DFT results

CCSD(T)//ωB97X-D3(BJ) run on I⁻ production by DEA to gas-phase CHClI2 with CHClI as the neutral fragment (remark: not checked against measurements) finished: 0 K thermochemical limit for the reaction = -1.08 eV
transition-state theory on rev-vdW-DF2//r2SCAN+rVV10 run on bare molybdenum(110), reaction [C4H10O3P]* + Mo(PhEt)2 → [C4H10O3P]Mo(PhEt)* + PhEt (Mo(PhEt)2 = bis(ethylbenzene)molybdenum) at a full inhibitor layer of butylphosphonic acid (bound by BuPO3H2 → PC4H10O3* + ½ H2; 5.9 per nm²), 1.54 nm² slab cell, gas phase at 10 Pa (remark: not checked against measurements; a structure isn't fully relaxed; from a constrained structure, not a true saddle; the final products' energy is unknown; with estimated vibrations) finished: log₁₀ of the net reaction rate per surface site (s⁻¹) at 150 °C, side reactions ignored = -85.7, log₁₀ of the net reaction rate per surface site (s⁻¹) at 250 °C, side reactions ignored = -69.7, log₁₀ of the net reaction rate per surface site (s⁻¹) at 350 °C, side reactions ignored = -58.8